Computed values

HISS gives O vacancy decorated with 2 H atoms near the amorphous HfO$_{2}$/amorphous InGaZn$_{4}$O$_{7}$ interface (2.7 Å into the amorphous InGaZn4O7 from interface 1) (remark: one site in one model; shallow levels aren't counted; the passivant doesn't stay bonded at the defect) a charge state stable throughout the band gap of amorphous InGaZn$_{4}$O$_{7}$ of 4 e. TASK predicts that an O vacancy near the interface of amorphous Al2O3 on amorphous InGaZn4O7 (5.1 Å into the amorphous Al2O3 from interface 2, at a site bonded to 3 Al) (remark: one site in one model; shallow levels aren't counted; a lower structure may be missing) has a charge state stable throughout the band gap of amorphous InGaZn$_{4}$O$_{7}$ of 2 e.